Computed values

SiF2N(CH3)2 adsorbed on Co/Si-terminated CoSi2(110) by rev-vdW-DF2 (remark: this method missed its lab check) → formation energy (against CH4(g), NH3(g), SiH4(g), HF(g) and H2(g)) -2.53 eV
self-trapped holes (a peroxide at charge +2) in amorphous In-Ga-Zn oxide (In:Ga:Zn = 2:3:1), on atoms within a few Å of an O site at the top of the valence band, originally bonded to Ga at 1.80 Å, Ga at 1.90 Å, Ga at 2.01 Å, Fermi level at the conduction band minimum, against the perfect film by DD-PBE0 (remark: a learned potential made the glass; not checked against measurements, and a related check on crystals missed; one site in one model) → formation energy (charge +2) 4.89 eV
SiHCl adsorbed on Ni(111) by RPBE//rev-vdW-DF2 (remark: the same calculation in rev-vdW-DF2 missed its lab check; some starts fell apart, so it may be short-lived) → formation energy (against SiH4(g), HCl(g) and H2(g)) -1.29 eV
CH3NHC/Ru(10-11) adsorption system by r2SCAN+rVV10//rev-vdW-DF2 (remark: the same calculation in rev-vdW-DF2 missed its lab check) → formation energy (against CH4(g), NH3(g) and H2(g)) 1.10 eV
interstitial molecular H2 in amorphous indium gallium oxide (In:Ga = 1:2), site-averaged next to voids, Fermi level at Ec, reference state: gaseous H2 by HSE06 (remark: a learned potential made the glass; not checked against measurements) → formation energy (charge 0, where H2 stays whole) 0.35 eV
CH3CH2CHC on N/Ti-terminated TiN(100) by r2SCAN+rVV10//rev-vdW-DF2 (remark: the same calculation in rev-vdW-DF2 missed its lab check) → formation energy (against CH4(g) and H2(g)) 4.71 eV
AlCl2 adsorbed on Al/Ir-terminated IrAl(110) by optB88-vdW//rev-vdW-DF2 (remark: the same calculation in rev-vdW-DF2 missed its lab check) → formation energy (against Al(s), HCl(g) and H2(g)) -4.29 eV
F-for-O substitution in amorphous In-Zn oxide with 1 In to every 1 Zn, O site whose first shell was Zn (1.97, 1.98, 2.02 Å) and In (2.21 Å), electron chemical potential at the CBM, atomic chemical potentials set by ½F2 and ½O2 by r²SCAN (remark: a learned potential made the glass; not checked against measurements; one site in one model) → formation energy (charge +1) -1.71 eV
O interstitial in low-density amorphous InGaZnO4 (5.24 g/cm³), at a site where it rests at charge 0 as a peroxide ion, with O bonded to Zn at 1.96 Å, Zn at 2.10 Å, In at 2.23 Å, and O bonded to Zn at 2.01 Å, In at 2.32 Å, Fermi level at the conduction band minimum, against ½O2 by DD-PBE0 (remark: a learned potential made the glass; not checked against measurements, and a related check on crystals missed; a single hole may be bound too weakly; one site in one model) → formation energy (charge -1) -0.30 eV
Ta(CH2)(CH3)2Cl2 on N-terminated ε-TaN(10-11) by r2SCAN+rVV10//rev-vdW-DF2 (remark: the same calculation in rev-vdW-DF2 missed its lab check) → formation energy (against Ta(s), CH4(g), HCl(g) and H2(g)) -3.32 eV
N-for-O substitution in amorphous Ga-Zn oxide with 2 Ga to every 1 Zn, in place of an O atom that was bonded to Ga at 1.81 and 1.88 Å and Zn at 1.99 Å, Fermi level at the bottom of the conduction band, with 1/2 N2 and 1/2 O2 as references by HISS (remark: a learned potential made the glass; not checked against measurements, and a related check on crystals missed; a single hole may be bound too weakly; one site in one model) → formation energy (charge 0) 4.59 eV
missing O atom near the interface of amorphous HfO2 with amorphous InGaZn4O7, interface 1, depth 5.5 Å into a-InGaZn4O7, CN(In) = 1, CN(Zn) = 3, Fermi energy at the a-InGaZn4O7 VBM, molecular O2 as reference by HSE06 (remark: one site in one model; not converged with the cell's size; not checked against measurements) → formation energy (charge +1) 1.57 eV